{"formula": "ordered AlP₀.₈As₀.₂", "sg": "#160", "case": "substitutional germanium on the phosphorus site (GeP) (site 1 of 4), 1/12 substitution", "xc": "PBE", "remark": "doubtful", "substitution energy [eV]": 2.34}
{"formula": "O3-potassium chromium disulfide", "case": "neutral chromium vacancy defect (VCr), 28-atom simulation cell", "xc": "PBE", "net spin moment of the cell [μB]": 15, "largest spin moment on one atom [μB]": 2.658}